DyNiGa2 (Cmcm)
functional: r2SCAN meta-GGA
Re ε_r at 633 nm wavelength: -6.3
imaginary part of the dielectric constant at a wavelength of 633 nm: 23

triclinic C₁₀H₂₄CdCl₂N₄S₂ (P1̄)
functional: r2SCAN+rVV10 shifted to the HSE06 gap
E_onset (direct absorption, α = 1/μm): 5.34 eV
calculated absorption onset energy minus bandgap: 0.33 eV
E_onset (direct absorption, α = 10/μm): 5.39 eV
direct-transition absorption coefficient α(589 nm): 0.00 per μm
ideal PCE at 0.5 μm absorber thickness (direct transitions only): 0.0 %

rhombohedral Cs₂Ti(BO₃)₂ (R3̄m)
functional: r2SCAN meta-GGA
distance to the convex hull: 52 meV atom⁻¹
cohesive energy of the solid: 5.87 eV atom⁻¹
D_calc: 4.17 g/cm³

tetragonal Li₂PbMgO₄ (I4̄m2)
functional: r2SCAN meta-GGA
zz component of the Pb electric-field-gradient tensor in its principal axis system: -24.0 ×10²¹ V/m²
asymmetry parameter of the electric field gradient at Pb: 0.00
zz component of the Mg electric-field-gradient tensor in its principal axis system: -0.92 ×10²¹ V/m²
asymmetry parameter of the electric field gradient at Mg: 0.00
absolute value of eQV_zz/h at the magnesium nucleus: 4.41 MHz
highest ν_NQR(Mg): 1.32 MHz

Ba4Pb2Zn4B14O31 (P1)
functional: r2SCAN meta-GGA
elastic tensor component C11: 135 GPa
elastic tensor component C12: 43.1 GPa
elastic tensor component C13: 23.8 GPa
elastic tensor component C22: 158 GPa
elastic tensor component C23: 19.0 GPa
elastic tensor component C33: 90.8 GPa

hexagonal YTiSi₃ (P6₃/mmc)
functional: r2SCAN meta-GGA
modulus of rigidity (G): 65.9 GPa
modulus of elasticity: 165 GPa
Poisson's ratio: 0.25
D_calc: 4.06 g/cm³
B: 110 GPa
universal elastic anisotropy index: 0.08

triclinic C₁₈H₁₄MnN₈O₄ (P1̄)
functional: r2SCAN+rVV10
Curie-Weiss temperature θ_CW: -1.3 K

monoclinic C₁₄H₁₆FeN₂O₆ (P2₁/c)
functional: r2SCAN+rVV10
Curie-Weiss temperature θ_CW: -1.6 K

Ca2BiNbO6 (Cmc21)
functional: r2SCAN meta-GGA
zz component of the Ca electric-field-gradient tensor in its principal axis system: -3.47 ×10²¹ V/m²
asymmetry parameter of the electric field gradient at Ca: 0.76
absolute value of eQV_zz/h at the calcium nucleus: 3.42 MHz
highest ν_NQR(Ca): 0.687 MHz
zz component of the Bi electric-field-gradient tensor in its principal axis system: -25.3 ×10²¹ V/m²
asymmetry parameter of the electric field gradient at Bi: 0.40

tetragonal Ca₃Fe₂O₅Br₂ (I4/mmm)
functional: r2SCAN meta-GGA
AFM ordering temperature (T_N): 608 K
mean-field transition temperature T_MF: 1230 K
Curie-Weiss temperature θ_CW: -1230 K
magnon energy bandwidth: 138 meV
max. magnon speed: 50 km/s

Gd2CoSn4 (Amm2)
functional: r2SCAN meta-GGA
average atomic basin volume of gadolinium from Bader analysis: 19.7 Å³
average atomic basin volume of cobalt from Bader analysis: 16.1 Å³
average atomic basin volume of tin from Bader analysis: 28.4 Å³

La2BiAs3 (Imm2)
functional: r2SCAN+rVV10
energy separation ΔE to the next valence band: 0.05 eV

Rb3La3HfS8 (R-3m)
functional: r2SCAN+rVV10
mean atoms-in-molecules (AIM) charge on Rb: 0.81 e
mean atoms-in-molecules (AIM) charge on La: 1.92 e
mean atoms-in-molecules (AIM) charge on Hf: 2.28 e
mean atoms-in-molecules (AIM) charge on S: -1.31 e

monoclinic C₇H₃NO₄Pb (P2₁/c)
functional: r2SCAN+rVV10
formation energy from the elements: -0.5 eV atom⁻¹

LaZnGa (P63/mmc)
functional: r2SCAN meta-GGA
lanthanum 5d density of states at the Fermi energy per eV per lanthanum atom: 0.75
lanthanum 4f density of states at the Fermi energy per eV per lanthanum atom: 0.044
zinc 3d density of states at the Fermi energy per eV per zinc atom: 0.012
gallium 4s density of states at the Fermi energy per eV per gallium atom: 0.005
gallium 4p density of states at the Fermi energy per eV per gallium atom: 0.25

tetragonal TiV₂ (I4/mmm)
functional: r2SCAN meta-GGA
ρλ figure of merit along the worst transport axis: 14.7 ×10⁻¹⁶ Ω m²

monoclinic Cs₄PaO₂(CO₃)₃ (C2/c)
functional: r2SCAN meta-GGA
per-atom electron population of the occupied C(2p) states: 1.4
DOS-weighted average of E − E_VBM over occupied C 2p states: -5.31 eV
per-atom electron population of the occupied O(2p) states: 4.7
DOS-weighted average of E − E_VBM over occupied O 2p states: -2.45 eV

Ca2CuO2Br (R-3m)
functional: r2SCAN shifted to the HSE06 gap
n_∞: 1.90
high-frequency dielectric constant: 3.62
refractive index at 589 nm: 1.96
Δn (long-wavelength limit): 0.068
birefringence at 589 nm: 0.091
Abbe's number: 21

monoclinic PtCu₂Sn₈ (C2/m)
functional: r2SCAN meta-GGA
CIE L*: 86
CIELAB a* (+ red, − green): 0.00
b*: 1
metric chroma C*_ab: 1

monoclinic ZrTiC (C2/m)
functional: r2SCAN meta-GGA
CIE L*: 71
CIELAB a* (+ red, − green): 2
b*: 5
metric chroma C*_ab: 6

C3H10ClN3S (P-1)
functional: r2SCAN+rVV10
mean atoms-in-molecules (AIM) charge on C: 0.36 e
mean atoms-in-molecules (AIM) charge on H: 0.33 e
mean atoms-in-molecules (AIM) charge on N: -1.24 e
mean atoms-in-molecules (AIM) charge on S: 0.12 e
mean atoms-in-molecules (AIM) charge on Cl: -0.77 e

monoclinic Li₃LaY₂Se₆ (C2/m)
functional: r2SCAN meta-GGA
electron band mass: 0.51 m_e

Sr2Pt2O7 (Fd-3m)
functional: r2SCAN meta-GGA
per-atom electron population of the occupied Pt(5d) states: 7.4
DOS-weighted average of E − E_F over occupied Pt 5d states: -4.22 eV
per-atom electron population of the occupied O(2p) states: 4.9
DOS-weighted average of E − E_F over occupied O 2p states: -2.82 eV

monoclinic Cs₂MnI₄ (P2₁/m)
functional: r2SCAN+U+rVV10
density of states effective mass for electrons: 8.0 m_e
electron effective density of states (Nc) at 300 K: 5.7e+20 cm^-3
gap to the next-higher conduction band in the same spin channel: 0.00 eV
hole effective mass: 1.5 m_e
density of states effective mass of holes: 3.0 m_e
valence-band effective DOS at 300 K: 1.3e+20 cm^-3